Task: estimate the transition-state theory on CCSD(T)//PBE0-D3(BJ) result for the gas-phase reaction Si(NCO)4 + HF → SiF(NCO)3 + HNCO (remark: not checked against measurements; the barrier from the reactants' complex may be much higher).
Answer: log10 k_eff (s⁻¹) per molecule at 100 Pa co-reactant pressure and 200 °C -9.1, log10 k_eff (s⁻¹) per molecule at 100 Pa co-reactant pressure and 300 °C -7.1 and log10 k_eff (s⁻¹) per molecule at 100 Pa co-reactant pressure and 400 °C -5.7